First-principles data

Ag-doped Σ7 (321)[-111] symmetric tilt grain boundary in fcc Cu, 1 solute atom per 0.96 nm² by r2SCAN (remark: this method missed its lab check) → segregation energy from a substitutional site in bulk Cu (negative if bound) (most stable site) -0.56 eV